{"formula": "regular Si-N bond near the interface of nitrided SiO2 on the polar faces of 4H-SiC", "case": "0.3 Å into the amorphous SiO2 from interface 1, the Si face, (0001), of 4H-SiC against nitrided SiO2, total charge 0, reaction: Si-N + H2 → Si-H + H-N", "xc": "HISS + transition-state theory with a kT/h prefactor", "remark": "one path at one site in one model; more than one step, with one saddle converged; not checked against measurements", "log10 of the zero-point-corrected forward rate per second (at 125 °C)": -14.8, "log10 of the zero-point-corrected forward rate per second (at 400 °C)": -3.3, "log10 of the zero-point-corrected reverse rate per second (at 125 °C)": -4.7, "log10 of the zero-point-corrected reverse rate per second (at 400 °C)": 2.7}
{"formula": "the aqueous cleavage of the Al-O bond of Al(OH)2(H2O)-OSi(OH)3 (a cluster model of a silicate of Al) by F⁻", "case": "3 further explicit waters, etchant at 1 mol/L, a path on which the metal first binds the new group", "xc": "ωB97M-V/C-PCM//B3LYP-D4", "remark": "this method missed its lab check; in ωB97M-V/SMD it lies below a neighboring minimum, so is no barrier from that side; includes the metal's uptake of water; the metal may hold too few waters; forms with a further bridge, which can be much lower, were left out", "Gibbs energy of the third transition state relative to the separated reactants (Al-O breaks, 25 °C) [kJ/mol]": -28.3}
{"formula": "an isolated pair of neutral C and Na atoms", "case": "lowest electronic state found, head-on collision, by centre-of-mass energy", "xc": "scalar-relativistic PBE0", "remark": "not checked against measurements", "distance of closest approach (at 1 eV) [Å]": 1.574, "distance of closest approach (at 3 eV) [Å]": 1.457, "distance of closest approach (at 10 eV) [Å]": 1.177, "distance of closest approach (at 30 eV) [Å]": 0.875, "distance of closest approach (at 100 eV) [Å]": 0.619, "distance of closest approach (at 300 eV) [Å]": 0.4344}
{"formula": "monoclinic HfO2", "sg": "P21/c", "case": "Be on Hf's site, charge -2, Be relaxed off the site, like an interstitial beside a vacancy", "xc": "PBEsol", "on-site force constant of Be (softest direction) [eV/Å²]": 7.6, "on-site force constant of Be (intermediate direction) [eV/Å²]": 16.4, "on-site force constant of Be (stiffest direction) [eV/Å²]": 25.1}
{"formula": "Si(100)-(2×1):OH,H (1 OH + 1 H per dimer, all OH on one side of the row)", "case": "reaction O-H* + AlCl3 → O-AlCl2* + HCl (first ligand exchange), slab area 1.18 nm² per cell", "xc": "r2SCAN+rVV10", "remark": "not checked against measurements", "adsorption energy before reaction (negative if bound) [eV]": -2.03, "reaction energy (from the separated reactants to the separated products) [eV]": -1.10, "reaction energy (from the separated reactants to the adsorbed products, before desorption) [eV]": -1.63, "desorption energy of the gaseous product [eV]": 0.52}
{"formula": "clean (100) facet of the cubic polymorph of TaN (distorted structure)", "case": "C atom (in CHO2; bonded to H and 2 O) of reacted HCOOH (split into CHO2 (on Ta) and H (on N)), adsorbate coverage of 0.65 per nm²", "xc": "r2SCAN ΔSCF on r2SCAN+rVV10 geometries", "remark": "not checked against measurements; the thin slab distorts; the surface is metastable, as it has a lower form; the slab is probably too thin, so it may be 0.4 eV off; other products may be lower", "core-level C 1s binding-energy shift (relative to C bonded to H and 2 O in gaseous HCOOH, after adding the adsorbate-free surface's work function) [eV]": -4.89, "initial-state part of the C 1s shift (relative to C bonded to H and 2 O in gaseous HCOOH, after adding the adsorbate-free surface's work function) [eV]": 0.22, "final-state (screening) part of the C 1s shift (relative to C bonded to H and 2 O in gaseous HCOOH, after adding the adsorbate-free surface's work function) [eV]": -5.11}
{"formula": "gas-phase dissociative ionization e⁻ + AsMe2(SMe) → AsMe2⁺ + SMe + 2 e⁻", "xc": "B2GP-PLYP-D3(BJ)//ωB97X-D3(BJ)", "remark": "not checked against measurements", "thermochemical threshold energy at 0 K [eV]": 10.42}
{"formula": "conversion of [As(OH)₃] to [As(C₂H₄NO₂)(OH)₂] in water with uptake of C₂H₅NO₂ and release of H₂O", "case": "ligand, in any protonation state: glycinate", "xc": "ωB97M-V/SMD//B3LYP-D4 with no outer waters", "remark": "not checked against measurements, and ωB97M-V/SMD's mean absolute error on binding constants is 8.1 log units", "log10 of the equilibrium constant at 25 °C": -6.5, "standard Gibbs energy of reaction at 25 °C [kJ/mol]": 36.9}
{"formula": "gas-phase dissociative ionization e⁻ + SnMe3(iPr) → SnMe3 + iPr⁺ + 2 e⁻", "xc": "ωB97M-V//ωB97X-D3(BJ)", "remark": "not checked against measurements", "thermochemical threshold energy at 0 K [eV]": 9.89}
{"formula": "vapor-phase elimination of atomic O from FCO to give CF", "xc": "B2GP-PLYP-D3(BJ)//ωB97X-D3(BJ)", "remark": "not checked against measurements", "bond dissociation energy at 0 K [eV]": 6.86}
{"formula": "TiSi2", "sg": "Cmcm", "case": "jump of one host Si atom into a neighboring Si vacancy, 2.38 Å jump with fractional vector 0, 0.12, 0.5, from the 4c Si site whose nearest neighbor is Si at 2.38 Å to an equivalent one", "xc": "LAK + a wind-force scattering model", "remark": "the same calculation in r2SCAN missed its lab check; the scattering model may not suit this case; its sign is often wrong in transition metals", "electron-wind coefficient K, the wind's effective charge times the resistivity (negative if pushed along the electron flow) (current along the jump) [μΩ cm]": 40}
{"formula": "the reaction CHOH* → HCO* + H* on Si-terminated NiSi2(111)", "xc": "harmonic transition-state theory on rev-vdW-DF2", "remark": "this method missed its lab check on barriers", "log10 of the forward rate constant in s⁻¹ (200 °C)": 10.3, "log10 of the forward rate constant in s⁻¹ (300 °C)": 10.8, "log10 of the forward rate constant in s⁻¹ (400 °C)": 11.1, "log10 of the backward rate constant in s⁻¹ (300 °C, per site at unit coverages)": 5.9}